{"formula": "Co_5 on hydroxylated monoclinic HfO₂(-111) (2.3 terminal, 2.3 bridging OH per nm²)", "case": "lowest form found, unreacted with the surface", "xc": "DFT-PBEsol", "remark": "the same calculation in r2SCAN+rVV10 missed its lab check; rests on an intact structure that is metastable against reacting with the surface", "energy to split into adsorbed clusters of 3 and 2 atoms [eV]": 2.19}